Calculated properties

## C6H12N4OS (P-1)
r²SCAN+rVV10 results
avg. Bader vol. (C): 8.4 Å3
avg. Bader vol. (H): 5.1 Å3
avg. Bader vol. (O): 16.1 Å3
avg. Bader vol. (N): 13.6 Å3
avg. Bader vol. (S): 29.4 Å3